Computed values

| Formula | Symmetry | System | Method | Remark | Result |
|---|---|---|---|---|---|
| In4AlPSb4 | R3m | - | DFT-PBEsol | - | mean atomic volume 31.6 Å³ per atom |
| Ta2W2Ru | I4/mmm | - | optB86b-vdW | - | DOS near EF (about ±0.2 eV) 0.764 states/eV per atom |
| InGa4P5 | I-4 | - | DFT-PBEsol | - | formation energy from the elements -0.36 eV atom⁻¹ |
| Zn3HgSe4 | Amm2 | - | hybrid DFT (HSE06) | doubtful: it includes the strain energy of another functional's geometry | alloy formation enthalpy from the P42/mnm parent compounds HgSe and ZnSe 16.98 meV per atom |
| CaAl3Au4 | P4/mmm | - | DFT (LDA) | - | DOS near EF (about ±0.2 eV) 0.341 states/eV per atom |
| Pd9InSb2 | P-3m1 | - | DFT (r2SCAN) | - | mean atomic volume 16.1 Å³ per atom |
| SnBiF5 | C2/c | - | DFT-PBEsol | - | formation energy from the elements -2.29 eV atom⁻¹ |
| TlCdRhCl6 | P312 | +1% (10-10) biaxial strain | DFT-PBEsol | without LO-TO splitting | ω_max(Γ) 321 cm-1 |